Calculated properties

[r²SCAN+rVV10] Cu2Ni4Se5 in P63/mmc: crystallographic density D_x = 7.18 g/cc, cohesive energy = 4.04 eV/atom
[SCAN] Na3AlAs2 in Ibam: crystallographic density D_x = 2.85 g/cc [lab value: density = 2.8 g/cm³ (orthorhombic, calculated from lattice parameters, X-ray)]
[r²SCAN] Mo3N4 in P-3m1: crystallographic density D_x = 7.67 g/cc, cohesive energy = 5.40 eV/atom, density of states at the Fermi level = 0.43 per eV per atom
[r²SCAN+U] Ir2 O12 Ru1 Si1 Ti2 in Cmmm: crystallographic density D_x = 7.32 g/cc, formation energy with respect to competing phases = 73 meV/atom, density of states at the Fermi level = 0.13 per eV per atom
[r²SCAN] Cu3ZrO4 in P1: crystallographic density D_x = 6.52 g/cc, formation energy with respect to competing phases = 66 meV/atom, cohesive energy = 5.31 eV/atom, density of states at the Fermi level = 0.08 per eV per atom
[r²SCAN+rVV10] Sb1 Te3 in P1: crystallographic density D_x = 6.15 g/cc, formation energy with respect to competing phases = 22 meV/atom, cohesive energy = 2.63 eV/atom
[r²SCAN] Ga1 N1 O1 Zn1 in Pmc2_1: crystallographic density D_x = 5.86 g/cc, formation energy with respect to competing phases = 76 meV/atom, cohesive energy = 4.06 eV/atom
[r²SCAN+rVV10] Cr1 Pd1 Se3 in P3: crystallographic density D_x = 6.52 g/cc, cohesive energy = 3.80 eV/atom, density of states at the Fermi level = 0.208 per eV per atom
[r²SCAN] ordered SrFeAs1.5P0.5 in Pm: crystallographic density D_x = 5.21 g/cc, formation energy with respect to competing phases = 33 meV/atom, cohesive energy = 3.90 eV/atom, density of states at the Fermi level = 0.02 per eV per atom
[r²SCAN] Ru2O3 in R-3c: crystallographic density D_x = 7.94 g/cc, cohesive energy = 5.15 eV/atom, density of states at the Fermi level = 0.416 per eV per atom
[r²SCAN] C1 Pt3 in P-3m1: crystallographic density D_x = 19.17 g/cc, formation energy with respect to competing phases = 125 meV/atom, cohesive energy = 6.04 eV/atom, density of states at the Fermi level = 1.11 per eV per atom
[r²SCAN+rVV10] Co3 S5 Ti1 in C2/m: crystallographic density D_x = 4.81 g/cc, formation energy with respect to competing phases = 73 meV/atom, cohesive energy = 4.71 eV/atom, density of states at the Fermi level = 0.27 per eV per atom
[r²SCAN+U] Ba1 Fe2 O6 Ti1 in P3m1: crystallographic density D_x = 5.48 g/cc, formation energy with respect to competing phases = 36 meV/atom
[r²SCAN] Bi1 Ga1 O3 in P6_3/mmc: crystallographic density D_x = 8.07 g/cc, formation energy with respect to competing phases = 162 meV/atom, cohesive energy = 4.27 eV/atom
[r²SCAN] Mo2 N4 V1 in Pm: crystallographic density D_x = 6.90 g/cc, cohesive energy = 5.79 eV/atom, density of states at the Fermi level = 0.07 per eV per atom
[r²SCAN+rVV10] Al1 C3 N5 in Pmma: crystallographic density D_x = 1.39 g/cc, formation energy with respect to competing phases = 290 meV/atom, cohesive energy = 5.75 eV/atom